Computed values

crystal; space group; system; theory; E_vac − E_VBM [eV]
Mg2HgZn2Se5; R3m; (11-20) surface, 6.2 Å film; HSE03; 6.11
LaH2Cl; -; atomically thin sheet; PBEsol; 5.98
BaBi2O4 (barium bismuth oxide); R-3m, no. 166; atomically thin sheet, 1L; r2SCAN+rVV10; 4.75
MgCdHgS3; Imm2; (010) surface, 6.2 Å film; HSE06; 6.29
Pb2PdCl6 (lead palladium chloride); P2_1/c, no. 14; (001) surface, 12.1 Å thin film; r2SCAN+rVV10; 6.61
Ge2AlTaO6; -; sheet; LDA+U; 6.05
GeSi2O6; C2/c; (001) surface, 9.0 Å film; PBEsol; 8.19
cesium auride oxide (Cs3AuO); P6_3/mmc, no. 194; (10-10) surface, 20.1 Å thin film; r²SCAN; 2.91